DFT results

a-In-Zn-O (cation ratio In:Zn = 1:2), Zn atom (bonded to 4 O; 2.52 Å from the defect) (the lower in coupling of 2 such) at interstitial H (charge -1; as a hydroxyl; nearest metals Zn at 2.5 Å, Zn at 2.5 Å, In at 2.5 Å, Zn at 2.6 Å and Zn at 2.8 Å) by LAK on r²SCAN geometries (remark: such values missed their lab check; a learned potential made the glass; metals trap two of the electrons, and in HSE06 such forms are almost never as stable as charge +1) -> ⁶⁷Zn quadrupole coupling C_Q (eQV_zz/h) -30.3 MHz
aqueous [SnCl(OH)4(H2O)]⁻, octahedral, singlet by B3LYP-D4/C-PCM with no outer waters -> bond distance d(O–H) for the H with the most positive atomic charge 0.972 Å, zero-point energy 200.2 kJ/mol, number of atoms directly bonded to the tin atom 6
acid dissociation [Y(OH)(H₂O)₇]²⁺ ⇌ [Y(OH)₂(H₂O)₅]⁺ + H₂O + H⁺ in water by ωB97M-V/C-PCM//B3LYP-D4 with no outer waters and a literature proton hydration energy (remark: the same calculation in ωB97M-V/SMD missed its lab check) -> acid dissociation constant (pKa) at 25 °C 7.0
amorphous SiO₂ with 4.1 OH per 100 Å² of surface, reaction O-[C5H13O2Si]* + Hf(OtBu)4 → O-Hf(OtBu)3* + [C5H13O2Si]OtBu (Hf(OtBu)4 = tetrakis(tert-butoxo)hafnium) at a full inhibitor layer of trimethoxy(propyl)silane (bound by Si(nPr)(OMe)3 + H* → SiC5H13O2* + CH4O; 2.8 per nm²), less one molecule per cell,, A = 1.45 nm², P = 10 Pa by transition-state theory on optB88-vdW//r²SCAN+rVV10 (remark: not checked against measurements; an unconfirmed saddle; crowded by its periodic images; one patch of a glass that a learned potential made; the slab has a lower form; with estimated vibrations) -> log10 of the rate constant from the adsorbed state in s⁻¹ at 250 °C -14.7